## 2H-tungsten ditelluride in P6₃/mmc, hexagonal, 2D sheet, 2L
rVV10 results
electron affinity: 3.75 eV

## hexagonal P1 Ti2 in P6̄2m, hexagonal, neutral P monovacancy (site 2 of 2), 27 atoms/cell
DFT-PBE results
remark: doubtful
density of states within about 0.4 eV of the Fermi level: 0.711 states/eV per atom

## Ge in Ia-3, neutral Ge vacancy, 32-atom cell
DFT-r2SCAN results
density of states within about 0.4 eV of the Fermi level: 0.201 states/eV per atom

## (112̄0) trigonal Al1 B1 N2 surface in P3m1, trigonal, film thickness 4.3 Å
DFT (LDA) results
electron affinity: 3.35 eV

## Ta2NbSi6, (001) film, about 13 Å thick ({0001} on the underlying hexagonal axes), with Mo for the outermost Ta
DFT-PBEsol results
mean distance to the nearest neighbour: 2.530 Å
height between the outermost atoms: 11.02 Å
distance from a replaced site to the nearest atom of the rest of the film: 2.431 Å

## MoSe2, V substituting for Mo in a sheet, 14.3% V
DFT (LDA) results
remark: doubtful: the moment doesn't fit the electron count, so bands are partly filled on this k-mesh
theoretical widest gap near the Fermi level: 1.186 eV
theoretical gap between filled and empty levels: 0.000 eV

## (112̄0) rhombohedral O1 S1 Sr2 surface in R3̄m, rhombohedral, film thickness 5.9 Å
DFT-PBE results
mean distance to the nearest neighbour: 2.591 Å
distance between the film's outermost nuclei: 4.553 Å
shortest distance between two atoms: 2.396 Å

## cubic Al2 Ni1 Ru1 in Fm3̄m, cubic
DFT-PBEsol results
lattice constant a: 5.840 Å

## hexagonal potassium arsenide in P6₃/mmc, hexagonal, Ge atom occupying an As lattice site, sublattice concentration 1/6
DFT-HSE06 results
remark: doubtful
net spin moment of the cell: 1 μB

## orthorhombic Mo2 W1 in Cmcm, orthorhombic
PET-OMAD-S (machine-learned potential) results
volume: 15.5 Å³ per atom

## AlPO4 in I-4, neutral Al-on-P antisite, under -1% of biaxial strain in the (001) plane, 30-atom cell, from the pure elements
DFT-r2SCAN results
remark: doubtful: it includes the strain energy of another functional's geometry
formation energy: 4.64 eV

## (112̄0) rhombohedral Mg1 N2 Zr1 surface in R3̄m, rhombohedral, film thickness 8.0 Å
DFT-PBEsol results
remark: doubtful: it includes the strain energy of another functional's geometry
surface energy: 2.85 J/m²

## indium, slab model of the (001) surface, roughly 11 Å in thickness, outermost In sites occupied by Al
DFT-PBEsol results
remark: doubtful: the k-mesh, or the interpolation on it, may be too coarse
density of states within about 0.2 eV of the Fermi level: 0.450 states/eV per atom

## cubic Pd1 Ru3 in Pm3̄m, cubic
r2SCAN+rVV10 results
volume: 13.7 Å³ per atom

## rhombohedral Au1 In1 Te2 in R3m, rhombohedral, Cd atom occupying an Au lattice site, sublattice concentration 1/7
DFT-PBEsol results
substitution energy: -0.19 eV

## monoclinic Al6 Mo1 Ti1 in C2/m, monoclinic, Zn atom occupying an Al lattice site (next to 8 Al, 3 Mo and 1 Ti), sublattice concentration 1/18
MS2 results
density of states within about 0.4 eV of the Fermi level: 0.281 states/eV per atom

## (112̄0) rhombohedral Al2 Ga1 In1 P4 surface in R3m, rhombohedral, film thickness 9.8 Å
HSE06+D3(BJ) results
theoretical smallest direct gap: 1.997 eV

## tetragonal Ca1 Ni1 P2 Zn1 in I4̄m2, tetragonal
PET-OMat-S (machine-learned potential) results
lowest optical phonon at the zone centre (negative if imaginary): 28.61 cm⁻¹

## hcp Sc in P63/mmc, (0001) surface, 20.6 Å film
DFT-PBE results
work function: 3.46 eV
measured: Sc (hcp, P63/mmc): work function 3.5 eV

## hexagonal P2 Se3 Y4 in P6̄m2, hexagonal
DFT-PBEsol results
shear modulus (Hill average): 19.01 GPa
Young's modulus (Hill average): 51.77 GPa
elastic constant C11: 103.7 GPa
elastic constant C12: 66.48 GPa
elastic constant C13: 24.85 GPa
elastic constant C33: 122.7 GPa

## rock-salt MnO in Fm-3m, (001) surface, 10.8 Å film
PBE+U results
remark: not the ground state
net magnetic moment: 2.50 μB per atom

## (100) monoclinic Hf1 O4 W1 surface in P2₁, monoclinic, film thickness 14.9 Å
PET-MAD-S 1.6+D3(BJ) (machine-learned potential) results
surface energy: 1.65 J/m²

## (111) cubic Ca1 Sr3 surface in Pm3̄m, cubic, film thickness 6.8 Å
PW91 results
surface energy: 0.49 J/m²

## tetragonal Ge1 Mo1 Si1 in I4mm, tetragonal
DFT-PBEsol results
density of states within about 0.2 eV of the Fermi level: 0.141 states/eV per atom